Calculated properties

When a V_La⁰ center in orthorhombic lanthanum gallium selenide (LaGaSe₂) (space group Pmc2₁, no. 26) (pure-element reservoirs, 32-atom supercell) is calculated with r²SCAN, the formation energy is 6.25 eV. We ran GGA-PBEsol on a Hg_Mg⁰ center in tetragonal ordered Mg₀.₅Hg₀.₅Se (space group I4̄2d, no. 122) (pure-element reservoirs, 32-atom supercell) and found that its formation energy is 2.02 eV. When a V_O⁰ center (site 5 of 8) in trigonal ordered Cd₀.₁₂₅Zn₀.₈₇₅O (space group P3m1, no. 156) (pure-element reservoirs, 64-atom supercell) is calculated with MS0 (remark: doubtful: it includes the strain energy of another functional's geometry), the formation energy is 3.91 eV. We ran rVV10 on a Vac_Se⁰ center (next to 3 Mn and 1 V) in monoclinic manganese vanadium selenide (MnVSe₃) (space group Pm, no. 6) (pure-element reservoirs, 30-atom supercell) (remark: doubtful: the cells may be in different spin or electronic states, so their differences needn't come from the stated change) and found that its formation energy is 2.17 eV. We ran r²SCAN on a Cd_Zn⁰ center (next to 3 S and 1 Se) in trigonal Cd₃Zn₃S₂Se₄ (space group P3m1, no. 156) (pure-element reservoirs, 48-atom supercell) and found that its formation energy is -0.01 eV. We ran HSE on a neutral P-on-Ga antisite (site 3 of 5) in Ga5N3P2 (space group R3m) (30-atom cell, from the pure elements) (remark: doubtful: it includes the strain energy of another functional's geometry) and found that its formation energy is 1.61 eV. We ran r²SCAN on a V_Cu⁰ center in monoclinic NaCu₂H₂Se₂O₁₀ (space group C2/m, no. 12) (pure-element reservoirs, 34-atom supercell) and found that its formation energy is 4.68 eV. When a V_Si⁰ center (next to 1 C) in orthorhombic Si₆CGe₅ (space group C222, no. 21) (pure-element reservoirs, 24-atom supercell) is calculated with GGA-PBEsol, the formation energy is 1.93 eV. We ran GGA-PBEsol on a Vac_Te⁰ center (next to 3 Cu and 1 V) in tetragonal copper tantalum vanadium telluride (Cu₆TaVTe₈) (space group P4̄m2, no. 115) (pure-element reservoirs, 32-atom supercell) and found that its formation energy is 3.37 eV. When a Bᵢ⁰ center in rhombohedral intermetallic Fe₃Co₅ (space group R3̄m, no. 166) (32-atom supercell, Fe-rich conditions) is calculated with WC (remark: doubtful: it includes the strain energy of another functional's geometry), the formation energy is 0.70 eV. When a neutral As vacancy in K2AuAsS4 (space group P21/m) (32-atom cell, from the pure elements) is calculated with HSE (remark: doubtful: it includes the strain energy of another functional's geometry), the formation energy is 2.42 eV. We ran TM on a Mnᵢ⁰ center in cubic Ba₂PoMnO₆ (space group Fm3̄m, no. 225) (pure-element reservoirs, 40-atom supercell) (remark: not the ground state; doubtful: it includes the strain energy of another functional's geometry) and found that its formation energy is 3.24 eV. When a V_Cu⁰ center in orthorhombic magnesium copper oxide (MgCuO₂) (space group Cmme, no. 67) (pure-element reservoirs, 32-atom supercell) is calculated with HSE (remark: doubtful: it includes the strain energy of another functional's geometry), the formation energy is 1.11 eV. When a Hᵢ⁰ center in orthorhombic intermetallic Sr₂Ga₃ (space group Cmcm, no. 63) (50-atom supercell, Sr-rich conditions) is calculated with GGA-PBEsol, the formation energy is -0.32 eV. We ran GGA-PBEsol on a V_Ga⁰ center (site 1 of 4) in trigonal Ga₄Al₂P₅As (space group P3m1, no. 156) (pure-element reservoirs, 36-atom supercell) (remark: doubtful) and found that its formation energy is 4.14 eV. We ran GGA-PBEsol on a neutral O vacancy (3-fold site) in Hf3SiO8 (space group P-43m) (48-atom cell, from the pure elements) and found that its formation energy is 6.24 eV.